DFT results

SiSn (space group #156) by PBEsol -> ΔE_f 0.17 eV atom⁻¹
TaWS4 (space group P-6m2), +0.5% biaxial strain in the (0001) plane by optB88-vdW -> computed electronic band gap 0.00 eV
CoMnTe4Zr12 (space group #189) by LDA -> DOS near E_F (about ±0.4 eV) 0.822 states/eV per atom
Cl9Rb3Sb2 (space group #150), constrained to the Cs3Sb2Cl9 lattice by r2SCAN -> computed electronic band gap 2.55 eV